Computed values

rock-salt MgO, Cr on the Mg site (Cr(Mg)), charge +2, spin 1, about C2h symmetry, nucleus: Cr with 6 O at 1.92 to 1.99 Å, part of the defect and with the most spin / HSE06 hybrid DFT (remark: transition-metal guests' couplings missed their lab check; the orbital term is left out, and may be large) / principal ⁵³Cr hyperfine value (smallest in size) 1.60 MHz / principal ⁵³Cr hyperfine value (middle in size) 42.1 MHz / principal ⁵³Cr hyperfine value (largest in size) 42.4 MHz / core-polarization part of the isotropic ⁵³Cr hyperfine coupling 57.0 MHz